First-principles data

[r²SCAN] NbHfTe4 (#164): calculated electronic band gap = 0.0 eV
[HSE06] Ta2Ca3O3S4 (#173): calculated electronic band gap = 0.0 eV
[r²SCAN-L] Mo3S4Se2 (#156): calculated electronic band gap = 0.8 eV
[optB88-vdW] AlIrCl6 (#12): calculated electronic band gap = 1.9 eV